First-principles data

Task: estimate the HSE06 result for BaSr2Cd (I4/mmm).
Answer: V/N 47.8 Å^3/atom

Task: estimate the PBEsol result for LaAgF4 (P4/mmm).
Answer: lowest zone-centre optic mode frequency (negative when imaginary) 73.97 cm⁻¹, relative permittivity εr (electronic contribution, averaged over directions) 2.812, photon energy at which the absorption coefficient reaches 10 μm⁻¹ 5.777 eV, reflectivity at 589 nm 6.980 %, optical constant n at 589 nm 1.718 and Im(ñ) at 589 nm 0.000

Q: What does PBEsol give for CsAcTeSe (R3m, rhombohedral) (ε_[11-20] = +0.5%, uniaxial) (remark: without LO-TO splitting)?
A: The highest-frequency Γ mode without LO–TO splitting is 130 cm⁻¹.

Task: estimate the r2SCAN result for In4Sb3P (Cm, monoclinic) (ε_[001] = +2%, uniaxial) (remark: doubtful: differences from other cells or methods may come from unequal k-meshes, smearings or other settings).
Answer: lowest zone-centre optic mode frequency (negative when imaginary) 30.65 cm⁻¹

Q: What does PBEsol give for SrCaAgP (F-43m)?
A: The longitudinal sound velocity vl (polycrystalline) is 4.305 km/s, the transverse elastic wave velocity in the polycrystal is 2.450 km/s and the θD from the mean sound velocity is 280.9 K.

Q: What does HSE06 give for MgTiPtZn (F-43m, cubic)?
A: The elastic stiffness coefficient c44 is 90.21 GPa, the ν (Hill average) is 0.315, the longitudinal sound velocity vl (polycrystalline) is 4.810 km/s, the transverse elastic wave velocity in the polycrystal is 2.501 km/s and the θD from the mean sound velocity is 333.9 K.

Q: What does r2SCAN+rVV10 give for PbO (I4/m, tetragonal) (+2.4% [100]/[001] shear strain)?
A: The lowest zone-centre optic mode frequency (negative when imaginary) is 21.51 cm⁻¹.

Task: estimate the PBEsol result for In4AlN4Sb (R3m, rhombohedral) (remark: doubtful).
Answer: N(E) within ~0.2 eV of EF 0.165 states/eV per atom

Task: estimate the HISS+SOC result for CdZn6O7 (R3m, rhombohedral).
Answer: computed minimum vertical band gap 2.382 eV

Task: estimate the PET-OMat-S (machine-learned potential) result for Ga2AlBAs4 (P-42m).
Answer: elastic stiffness coefficient c44 56.61 GPa, ν (Hill average) 0.239, empirical Vickers hardness estimate 7.020 GPa, longitudinal sound velocity vl (polycrystalline) 5.358 km/s, transverse elastic wave velocity in the polycrystal 3.139 km/s and θD from the mean sound velocity 375.7 K

Task: estimate the LDA result for Mg2SeTe (P3m1).
Answer: V/N 28.6 Å^3/atom

Q: What does HSE06 give for Mg3HgTe4 (P-43m) (-1.5% uniaxial strain along [001])?
A: The V/N is 34.0 Å^3/atom.

Q: What does HSE12s give for PtPd3 (R-3m, rhombohedral)?
A: The N(E) within ~0.2 eV of EF is 1.320 states/eV per atom and the avg. Fermi velocity vF is 3.828 10⁵ m/s.

Task: estimate the SevenNet-l3i5 (machine-learned potential) result for Cd2Si2P3Sb (C2, monoclinic).
Answer: formation energy from the elements -0.13 eV per atom

Task: estimate the r2SCAN result for Rb2PdAsP (P21/m, monoclinic) (+2.4% biaxial (001) strain at constant perpendicular cell length).
Answer: average distance from each atom to its closest neighbor 2.780 Å, d_min(P–first shell) 2.292 Å and d_max from P to its first coordination shell 2.411 Å

Task: estimate the PBEsol result for SrCaCd2 (Amm2, orthorhombic) (at the lattice parameters of SrCaAg2).
Answer: N(E) within ~0.2 eV of EF 0.871 states/eV per atom, avg. Fermi velocity vF 3.970 10⁵ m/s, direction-averaged ωp 4.282 eV and bulk resistivity × MFP, directional mean 13.85 10⁻¹⁶ Ω m²